Computed values

With DFT-r2SCAN, we obtain for C8MoNb7 [Fm-3m] a compression modulus of 316 GPa.
With DFT-r2SCAN, we obtain for In7O12Sn [R-3] a ρ of 7.17 g/cm^3, an E_compound − E_competing phases of 49 meV per atom, a cohesive energy of 4.49 eV per atom and a D(EF) of 0.05 per eV per atom.